First-principles data

PBE+D3 gives MgGePAs [R3m] a calculated band gap of 0.0 eV.
GGA-PBEsol predicts that In_Au in FeSi-type BeAu (6.25% In substitution) has a lattice constant a of 4.678 Å, a mean distance from the doped site to its 7 nearest neighbours of 2.697 Å and a change in volume per atom of 1.301 %.
HSE gives the GaIn2AsSb2(11-20) surface [P3m1] (d_slab = 8.8 Å) an ionization energy of 5.1 eV.
LDA predicts that the BAlAsSb(11-20) surface [P3m1] (d_slab = 5.6 Å) (remark: doubtful: it includes the strain energy of another functional's geometry) has a surface energy of 0.2 J/m2.
PBE0@PBE gives Sn2S3Se [Cm] a calculated smallest direct gap of 2.600 eV.
GGA-PBE predicts that NbTiCa2O6 [P4/mmm] has a volume of 12 Å³/atom.
GGA-PBEsol predicts that Ni substituting for Ir in LiBeIrCu [F-43m] (12.5% Ni) has a lattice constant a of 5.508 Å, a mean distance from the doped site to its 8 nearest neighbours of 2.370 Å and a change in volume per atom of -0.603 %.
r²SCAN gives KLaZr2O6 [I-42m] a mean electron effective mass of 3.88 m_e.
PET-OMat-S (machine-learned potential) predicts that ScGaAlN3 [Imm2] has a volume of 10 Å³/atom.
r2SCAN+D3(BJ) predicts that SnSi2 [P3m1] (remark: doubtful: it includes the strain energy of another functional's geometry) has a formation energy of 0.2 eV/atom.
LDA predicts that InScYN3 [Imm2] has a hole mass (harmonic mean over directions) of 0.608 m_e.
GGA-PBEsol predicts that C_N (next to 1 Nb and 1 Ta) in NbTa3N4O4 [Cm] (25% C substitution) has a net spin moment of the cell of 1 μB and a largest spin moment on one atom of 0.182 μB.
r²SCAN gives the Bi2In2Ni3(001) surface [C2/m] (d_slab = 5.1 Å) a surface energy of 0.7 J/m2.
LDA gives Ga_Sn (site 2 of 3) in Sn3Ge3N8 [Pm] (substitution level 1/6) a substitution energy of -0.1 eV.
PBEsol0 gives V2TiHfO8 [Pm] a largest spin moment on one atom of 1.003 μB.
r²SCAN gives PbFCl-type BaFCl a formation energy of -3.6 eV/atom.